Simulation summary

According to r²SCAN with HSE06 band edges, an interstitial Si atom (Siᵢ) in B-Ta₂O₅ in C2/c (growth conditions giving the lowest defect formation energy) (remark: further charges may be stable) has a formation energy in the +4 charge state with the Fermi level at the valence band maximum of -13.12 eV and a formation energy in the +3 charge state with the Fermi level at the valence band maximum of -9.42 eV.